crystal & system & theory & remark & result \\
\hline
wurtzite AlN with Gd on 8.33% of the cation sites & (0001) film at -2% biaxial strain, one quasi-random Al44Gd4N48 cell, uniform polarization reversal through the layered hexagonal structure & LDA & not checked against measurements & transition-state energy for polarization switching, relative to the initial polar state 558.3 meV per formula unit; energy difference between the reversed and initial states at fixed dopant positions 0.7 meV per formula unit \\
polar orthorhombic Hf$_{0.5}$Zr$_{0.5}$O$_{2}$ (space group 29) with cation-site Ca at 3.12% and compensating O vacancies on 1.56% of the O sublattice & (001)-oriented film at -1% epitaxial strain, biaxial, one Zr$_{16}$Hf$_{15}$CaO$_{63}$ special quasirandom structure, uniform switching in which polar layers become spacers and vice versa & r²SCAN & not checked against measurements & transition-state energy for polarization switching, relative to the initial polar state 56.7 meV per formula unit; energy difference between the reversed and initial states at fixed dopant positions 19.6 meV per formula unit; ferroelectric polarization P$_{s}$ along c, half of the total reversal 2P_s 50.8 μC/cm2 \\
polar orthorhombic HfO$_{2}$ (space group 29) with cation-site Ba at 3.12% and compensating O vacancies on 1.56% of the O sublattice & film orientation (001), biaxial strain -1%, one Hf$_{31}$BaO$_{63}$ SQS, switching path: uniform, via tetragonal & HSE06 on r2SCAN+rVV10 geometries & not checked against measurements & transition-state energy for polarization switching, relative to the initial polar state 87.9 meV per formula unit \\
polar orthorhombic ZrO$_{2}$ (space group 29) with cation-site Al at 6.25% and compensating O vacancies on 1.56% of the O sublattice & (001)-oriented film at 0% epitaxial strain, biaxial, one Zr$_{30}$Al$_{2}$O$_{63}$ special quasirandom structure, uniform switching in which polar layers become spacers and vice versa & r2SCAN+rVV10 & not checked against measurements & transition-state energy for polarization switching, relative to the initial polar state 23.2 meV per formula unit; energy difference between the reversed and initial states at fixed dopant positions 20.5 meV per formula unit; ferroelectric polarization P$_{s}$ along c, half of the total reversal 2P_s 39.0 μC/cm2 \\